| compound | symmetry | method | calculated band-gap energy [eV] |
|---|---|---|---|
| TlPbUCl6 | P-31c | DFT-HSE06 | 2.79 |
| Cs3SrCu2(SCN)7 | I-42m | DFT-HSE06 | 4.42 |
| GaSnS2 | I4/mcm | DFT-HSE06 | 0.00 |
| CaMn2Bi2 | P-3m1, no. 164 | DFT-HSE06 | 0.90 |
| CrV3Sb2(PO4)6 | P1 | DFT-HSE06 | 3.03 |
| PbGa2Sb2O7 | R32, no. 155 | DFT-HSE06 | 3.69 |
| C14H13Ag2NO5P2 | P-1, no. 2 | r2SCAN+rVV10 | 2.89 |
| TaMnPt14 | P4/mmm | DFT-r2SCAN | 0.00 |
| K12O3SI4 | Im-3m, no. 229 | r2SCAN+rVV10 | 1.56 |
| RaGe7P12 | R-3 | DFT-r2SCAN | 1.30 |
| C13H22O2 | P21 | DFT-HSE06 | 6.06 |
| Li6TeS2 | I4/mmm | DFT-HSE06 | 3.14 |